bare W(110), reaction AlCl3 → AlCl2* + Cl* at a full inhibitor layer of aniline (bound by aniline → C6H6N* + ½ H2; 2.7 per nm²), 1.48 nm² cell, gas at 10 Pa by transition-state theory on r²SCAN+rVV10 (remark: not checked against measurements; the inhibitors move aside, over an unknown barrier; the product can fall back, so it assumes a further step that takes 1 s; with estimated vibrations) → lg(r_net / s⁻¹) per site, competing pathways excluded, T = 150 °C -7.0, lg(r_net / s⁻¹) per site, competing pathways excluded, T = 250 °C -5.6, lg(r_net / s⁻¹) per site, competing pathways excluded, T = 350 °C -4.7
amorphous HfO2 with 6.7 × 10¹⁴ F atoms/cm², reaction Ru(dmbd)(CO)3 → Ru(dmbd)(CO)2* + CO (Ru(dmbd)(CO)3 = tricarbonyl(2,3-dimethylbutadiene)ruthenium), in-plane cell area 1.19 nm², pressure of the gas 10 Pa by transition-state theory on rev-vdW-DF2//r²SCAN+rVV10 (remark: this method missed its lab check on sticking probabilities; one patch of a glass that a learned potential made; the slab has a lower form) → lg(r_net / s⁻¹) per site, competing pathways excluded, T = 150 °C -7.6, lg(r_net / s⁻¹) per site, competing pathways excluded, T = 250 °C -6.5, lg(r_net / s⁻¹) per site, competing pathways excluded, T = 350 °C -5.7, lg(r_net / s⁻¹) per site, competing pathways excluded, T = 450 °C -5.1
bare TiN(100), reaction [C4H9S]* + RuCpEt(CO)2 → [C4H9S]Ru(C5H5)Et(CO)* + CO (RuCpEt(CO)2 = dicarbonyl(cyclopentadienyl)(ethyl)ruthenium) at a full inhibitor layer of butanethiol (bound by BuSH → C4H9S* + ½ H2; 5.6 per nm²), 1.78 nm² cell, gas at 10 Pa by transition-state theory on r²SCAN+rVV10 (remark: not checked against measurements; from a constrained structure, not a true saddle; its electronic state is in doubt; the final products' energy is unknown; the reference layer relaxed to a lower form; with estimated vibrations) → lg(r_net / s⁻¹) per site, competing pathways excluded, T = 150 °C -60.5, lg(r_net / s⁻¹) per site, competing pathways excluded, T = 250 °C -49.3, lg(r_net / s⁻¹) per site, competing pathways excluded, T = 350 °C -41.7
Ru(0001) with a (2×2) overlayer of 0.25 ML O in hcp hollow sites, reaction Ru(tmm)(CO)3 → Ru(tmm)(CO)2* + CO* (Ru(tmm)(CO)3 = tricarbonyl(trimethylenemethane)ruthenium) at a full inhibitor layer of (dimethylamino)trimethylsilane (bound by SiMe3(NMe2) → SiC3H9* + C2H6N*; 1.1 per nm²), in-plane cell area 1.76 nm², pressure of the gas 10 Pa by transition-state theory on optB88-vdW//r²SCAN+rVV10 (remark: not checked against measurements; a higher saddle may lie on the way; from a constrained structure, not a true saddle; the inhibitors move aside, over an unknown barrier; the product can fall back, so it assumes a further step that takes 1 s; with estimated vibrations) → lg(r_net / s⁻¹) per site, competing pathways excluded, T = 150 °C 1.5, lg(r_net / s⁻¹) per site, competing pathways excluded, T = 250 °C -1.6, lg(r_net / s⁻¹) per site, competing pathways excluded, T = 350 °C -3.9
methylated amorphous SiO2 with 2.8 × 10¹⁴ Si-CH3/cm² and 1.4 × 10¹⁴ OH/cm² (SiOCH model), reaction PhPO3H2 → C6H6O3P* + H* (by O-H scission, opening one of the surface's Si-O bonds; PhPO3H2 = phenylphosphonic acid), in-plane cell area 1.45 nm², pressure of the gas 10 Pa by transition-state theory on ωB97M-V//r²SCAN+rVV10 (remark: r2SCAN+rVV10 missed its lab check on sticking probabilities; a lower path may exist; one patch of a glass that a learned potential made; the product can fall back, so it assumes a further step that takes 1 s; the slab may have a lower form; with estimated vibrations) → lg(r_net / s⁻¹) per site, competing pathways excluded, T = 150 °C -10.4, lg(r_net / s⁻¹) per site, competing pathways excluded, T = 250 °C -10.3, lg(r_net / s⁻¹) per site, competing pathways excluded, T = 350 °C -11.2, lg(r_net / s⁻¹) per site, competing pathways excluded, T = 450 °C -11.8
bare Cu(111) surface, reaction HfCl4 → HfCl3* + Cl* at a full inhibitor layer of 1-hexene (bound by BuCHCH2 → C6H11* + ½ H2; 2.7 per nm²), in-plane cell area 1.48 nm², pressure of the gas 10 Pa by transition-state theory on optB88-vdW//r²SCAN+rVV10 (remark: not checked against measurements; the inhibitors move aside, over an unknown barrier; the product can fall back, so it assumes a further step that takes 1 s; the top may be a constrained point on the way into the layer; with estimated vibrations) → lg(r_net / s⁻¹) per site, competing pathways excluded, T = 150 °C -3.9, lg(r_net / s⁻¹) per site, competing pathways excluded, T = 250 °C -5.5, lg(r_net / s⁻¹) per site, competing pathways excluded, T = 350 °C -6.5